DFT results

When Cd2At3Br (Pmm2) is calculated with r2SCAN shifted to the HSE06 gap + spin-orbit coupling, the RI at 589 nm (along a) is 2.37, the b-axis refractive index at 589 nm is 2.64 and the refractive index along the c axis at 589 nm is 2.63.

When Cs3Al2Bi3 (P2_1/m) is calculated with r2SCAN+rVV10 shifted to the HSE06 gap, the index of refraction at 589 nm for light polarized 15° from the c-axis is 3.51, the refractive index at 589 nm in a direction 34° from the a axis is 3.71 and the b-axis refractive index at 589 nm is 4.18.

We ran r2SCAN shifted to the HSE06 gap on Ba4PdO6 (R-3c) and found that its refractive index at 589 nm (E ⊥ c) is 2.26 and its refractive index along the c axis at 589 nm is 2.29.

We ran r2SCAN+U shifted to the HSE06 gap on Ti5V(PO4)6 (P1) and found that its index of refraction at 589 nm for light polarized 34° from the c-axis is 1.10, its refractive index at 589 nm in a direction 56° from the a axis is 1.83 and its index of refraction at 589 nm for light polarized 56° from the c-axis is 1.85.

We ran r2SCAN+rVV10 shifted to the HSE06 gap on Ge(NH3)2F4 (P2_1/c) and found that its index of refraction at 589 nm for light polarized 34° from the c-axis is 1.45, its refractive index at 589 nm in a direction 25° from the a axis is 1.46 and its b-axis refractive index at 589 nm is 1.47.

When Na2GdYO4 (I-4m2) is calculated with r2SCAN shifted to the HSE06 gap, the refractive index at 589 nm (E ⊥ c) is 1.86 and the refractive index along the c axis at 589 nm is 1.90.

We ran r2SCAN+rVV10 shifted to the HSE06 gap on C26H10N4S4 (P-1) and found that its index of refraction at 589 nm for light polarized 48° from the c-axis is 0.90, its real part of the refractive index at 589 nm with the electric field 35° off the b axis is 1.15 and its refractive index at 589 nm in a direction 36° from the a axis is 2.28.

When AgRuCl4 (P-1) is calculated with r2SCAN+rVV10 shifted to the HSE06 gap, the index of refraction at 589 nm for light polarized 14° from the c-axis is 1.71, the real part of the refractive index at 589 nm with the electric field 48° off the b axis is 2.08 and the refractive index at 589 nm in a direction 25° from the a axis is 2.48.

When Sn4SeS3 (Pm) is calculated with r2SCAN+rVV10 shifted to the HSE06 gap, the refractive index at 589 nm in a direction 3° from the a axis is 4.22, the b-axis refractive index at 589 nm is 4.86 and the RI at 589 nm (close to the ab-plane normal) is 5.24.

We ran r2SCAN shifted to the HSE06 gap on CsRbPuO3 (C2/c) and found that its refractive index n at 589 nm for polarisation normal to (100) is 1.75, its b-axis refractive index at 589 nm is 1.88 and its refractive index along the c axis at 589 nm is 1.95.

We ran r2SCAN+rVV10 shifted to the HSE06 gap on CsLiMnTe2 (I-4m2) and found that its refractive index at 589 nm (E ⊥ c) is 2.46 and its refractive index along the c axis at 589 nm is 2.34.

We ran r2SCAN+U+rVV10 shifted to the HSE06 gap on CsBiMnCl6 (P312) and found that its refractive index at 589 nm (E ⊥ c) is 1.83 and its refractive index along the c axis at 589 nm is 1.79.